Computed values

optB88-vdW run on BeGeAs2 [R3m, No. 160], (11-20) surface plane, 9.7 Å thin film finished: ionization energy = 5.3 eV
DFT (PBE) run on SnSi2 [I-4m2], (100) surface, 8.3 Å film, hydrogen-capped finished: ionization energy = 4.5 eV
DFT (PBEsol) run on Ta2O5 (tantalum pentoxide) [Cmmm, No. 65], (110) surface plane, 7.3 Å thin film finished: ionization energy = 6.7 eV
DFT (PBE) run on SiO2 (silica), thin (001)-oriented layer, ca. 9 Å thick, outermost oxygen exchanged for selenium finished: ionization energy = 6.5 eV
PBE+D3(BJ) run on ZnSe, (10-10) film, about 10 Å thick finished: ionization energy = 5.7 eV
DFT (LDA) run on In3GaSe3S [Pm, No. 6], two-dimensional crystal, 1L finished: ionization energy = 6.0 eV
DFT (PBEsol) run on CdMnS2 [Pmn21], (100) surface, 4.1 Å film finished: ionization energy = 5.1 eV
PBE+D3 run on HgZnSeTe [R3m, No. 160], (11-20) surface plane, 4.3 Å thin film finished: ionization energy = 5.4 eV
hybrid DFT (HSE06) run on orthorhombic dicalcium germanide, (010) surface plane, 7.2 Å thin film finished: ionization energy = 3.4 eV
DFT (r2SCAN) run on 4H diamond (C) [P63/mmc], (0001) surface, 8.3 Å film, hydrogen-capped finished: ionization energy = 3.6 eV
DFT (PBE) run on KMo3S3 [P63/m, No. 176], (0001) surface plane, 4.4 Å thin film finished: ionization energy = 4.1 eV
DFT (PBEsol) run on Ga4AlP5 [R3m], (11-20) surface, 3.8 Å film finished: ionization energy = 5.7 eV
PBEsol+D3 run on alpha-quartz germanium dioxide [P3121, No. 152], (0001) surface plane, 7.5 Å thin film finished: ionization energy = 8.1 eV
DFT (PBEsol) run on 4H-germanium, (0001) surface plane, H-capped slab of thickness 13.4 Å finished: ionization energy = 4.3 eV
HSE06@PBE run on BaSrNF [R3m], (11-20) surface, 7.7 Å film finished: ionization energy = 2.8 eV
PBE+D3 run on CaCl2, (111) film, about 8 Å thick finished: ionization energy = 7.3 eV
PBE0@PBE run on AgBiSCl2 [Cmcm, No. 63], (100) surface plane, 6.0 Å thin film finished: ionization energy = 7.3 eV
DFT (PBEsol) run on ordered ZnS0.5Se0.5 [R3m, No. 160], (11-20) surface plane, 3.9 Å thin film finished: ionization energy = 5.9 eV
DFT (LDA) run on ordered Li2S0.5Se0.5 [R-3m, No. 166], (11-20) surface plane, 4.2 Å thin film finished: ionization energy = 5.4 eV
PBE+D3(BJ) run on Zr2N2ClBr [R3m], sheet, 2 layers (remark: doubtful) finished: ionization energy = 6.6 eV
rSCAN run on Al2NP [R3m, No. 160], (11-20) surface plane, 6.9 Å thin film finished: ionization energy = 5.5 eV
DFT (PBE) run on ordered GeS0.5Te0.5 [Cm, No. 8], (010) surface plane, 8.1 Å thin film finished: ionization energy = 4.9 eV
HSEsol run on InAl2P2As [P3m1, No. 156], (11-20) surface plane, 6.0 Å thin film finished: ionization energy = 5.9 eV
DFT (PBEsol) run on ZrTiO4 [C2/m], (100) surface, 15.2 Å film finished: ionization energy = 6.0 eV
DFT (PBE) run on MoSTe, selenium substituting for sulfur in a sheet, substitution level 1/12 (remark: doubtful) finished: ionization energy = 4.5 eV
DFT (PBEsol) run on GeO (germanium monoxide), two-dimensional crystal finished: ionization energy = 5.7 eV
HSE06@PBE run on monoclinic zirconia, (010) surface plane, 7.9 Å thin film finished: ionization energy = 4.9 eV
hybrid DFT (HSE06) run on B2NP [R3m, No. 160], (11-20) surface plane, 5.8 Å thin film finished: ionization energy = 5.9 eV
DFT (r2SCAN) run on YSc2N3 [I4/mmm, No. 139], (110) surface plane, 4.6 Å thin film finished: ionization energy = 3.0 eV
DFT (r2SCAN) run on O1-nickel dioxide [P-3m1, No. 164], two-dimensional crystal, thickness of 2 layers finished: ionization energy = 8.6 eV
PBE+D3 run on ordered AlSe0.5S0.5 [R3m, No. 160], two-dimensional crystal, thickness of 3 layers (remark: doubtful) finished: ionization energy = 5.6 eV
DFT (PBE) run on Mg2PBr [R3m, No. 160], (11-20) surface plane, 16.9 Å thin film finished: ionization energy = 5.0 eV